Simulation summary

When non-crystalline Ge33Te41S26 is calculated with r2SCAN with HSE06's shift (remark: a learned potential made the glass), the refractive index n at λ = 1550 nm is 3.284.
When non-crystalline 68.4SiO2–19.7K2O–11.8P2O5 (mol%) is calculated with DFT (r2SCAN) (remark: a learned potential made the glass), the dielectric constant κ (static) is 5.63.
We ran DFT (r2SCAN) on non-crystalline 53.8La2O3–27.7TiO2–18.5ZrO2 (mol%) (remark: a learned potential made the glass) and found that its dielectric constant κ (static) is 24.7.
When non-crystalline Si0.57Y0.3Mg0.13O0.607N0.742 is calculated with r2SCAN+rVV10 (remark: a learned potential made the glass), the density (d) is 3.772 g cm⁻³, the Young's modulus is 141 GPa, the mean number of nearest neighbours around a cation is 4.80, the average bond length is 2.023 Å and the formation energy is -2.19 eV/atom.
We ran a learned potential on non-crystalline Ge40Si20S40 and found that its mass per unit volume is 2.999 g cm⁻³, its number density is 38.03 atoms/nm³ and its average CN is 3.161.
We ran r2SCAN with HSE06's shift on amorphous Ge11Te89 (remark: a learned potential made the glass) and found that its refractive index n at λ = 1550 nm is 4.910.
We ran r2SCAN+rVV10 on non-crystalline Sb45As10Se45 (remark: a learned potential made the glass) and found that its density (d) is 5.362 g cm⁻³, its Young's modulus is 21.6 GPa, its mean coordination number (MCN) is 2.66, its average bond length is 2.673 Å and its formation energy is -0.0954 eV/atom.
When non-crystalline 41.3La2O3–24Al2O3–34.7SiO2 (mol%) is calculated with hybrid DFT (HSE06) (remark: a learned potential made the glass), the calculated gap with tail states is 5.45 eV.
We ran r2SCAN with HSE06's shift on non-crystalline B0.42Si0.33Y0.25O1.211N0.303 (remark: a learned potential made the glass) and found that its calculated optical band gap (Tauc) is 4.70 eV and its refractive index n at λ = 633 nm is 1.735.
When non-crystalline C46Si46H8 (2.660 g/cc) is calculated with r2SCAN+rVV10 (remark: a learned potential made the glass), the pressure is -7.9 GPa.
We ran r2SCAN+rVV10 on non-crystalline Si0.91Al0.09O1.374N0.387 (remark: a learned potential made the glass) and found that its density (d) is 2.456 g cm⁻³, its Young's modulus is 99.9 GPa, its mean number of nearest neighbours around a cation is 3.97, its average bond length is 1.663 Å and its formation energy is -2.45 eV/atom.
When a-Fe49Co27B24 is calculated with DFT (r2SCAN) (remark: a learned potential made the glass), the density (d) is 7.614 g cm⁻³, the mean coordination number (MCN) is 12.2, the average bond length is 2.426 Å and the formation energy is -0.0164 eV/atom.
We ran r2SCAN with HSE06's shift on amorphous As38S33Se29 (remark: a learned potential made the glass) and found that its refractive index n at λ = 1550 nm is 2.599.
We ran DFT (r2SCAN) on non-crystalline Si0.52Al0.29Y0.19O1.28N0.32 (remark: a learned potential made the glass) and found that its dielectric constant κ (static) is 9.05.
When a-Co83P17 is calculated with DFT (r2SCAN) (remark: a learned potential made the glass), the density (d) is 8.268 g cm⁻³, the mean coordination number (MCN) is 12.2, the average bond length is 2.478 Å and the formation energy is -0.0670 eV/atom.
When non-crystalline As5Se85Te10 is calculated with DFT (r2SCAN) (remark: a learned potential made the glass), the dielectric constant κ (static) is 10.6.
When non-crystalline Ge25Se55Te20 is calculated with r2SCAN with HSE06's shift (remark: a learned potential made the glass; this method failed a lab check: Tauc gap, between like materials), the calculated optical band gap (Tauc) is 1.34 eV.
We ran r2SCAN+rVV10 on non-crystalline Si0.59La0.21B0.15Zr0.05O0.91N0.607 (remark: a learned potential made the glass) and found that its density (d) is 3.734 g cm⁻³, its Young's modulus is 95.9 GPa, its mean number of nearest neighbours around a cation is 4.52, its average bond length is 1.963 Å and its formation energy is -2.33 eV/atom.
We ran r2SCAN+rVV10 on non-crystalline 37Nb2O5–35Al2O3–28La2O3 (mol%) (remark: a learned potential made the glass) and found that its density (d) is 4.854 g cm⁻³, its Young's modulus is 99.1 GPa, its mean number of nearest neighbours around a cation is 5.80, its average bond length is 2.127 Å and its formation energy is -3.26 eV/atom.
We ran r2SCAN+rVV10 on non-crystalline 67.5SiO2–10.7K2O–7.7Al2O3–14.2GeO2 (mol%) (remark: a learned potential made the glass) and found that its density (d) is 2.428 g cm⁻³, its Young's modulus is 52.8 GPa, its mean number of nearest neighbours around a cation is 4.57, its average bond length is 2.020 Å and its formation energy is -2.78 eV/atom.
When non-crystalline Ge33Si15Ga12S40 is calculated with r2SCAN+D3 (remark: a learned potential made the glass), the formation energy is -0.246 eV/atom.
We ran r2SCAN with HSE06's shift on non-crystalline 55Ta2O5–45Nb2O5 (mol%) (remark: a learned potential made the glass) and found that its calculated optical band gap (Tauc) is 4.33 eV and its refractive index n at λ = 633 nm is 2.096.
We ran r2SCAN with HSE06's shift on non-crystalline Ge20Sb10Te40Se30 (remark: a learned potential made the glass; this method failed a lab check: Tauc gap, between like materials) and found that its calculated optical band gap (Tauc) is 0.951 eV.
We ran r2SCAN+rVV10 on non-crystalline 20.8B2O3–18.1Y2O3–33.3ZrO2–27.8SiO2 (mol%) (remark: a learned potential made the glass) and found that its density (d) is 3.967 g cm⁻³, its Young's modulus is 92.3 GPa, its mean number of nearest neighbours around a cation is 5.07, its average bond length is 1.993 Å and its formation energy is -3.28 eV/atom.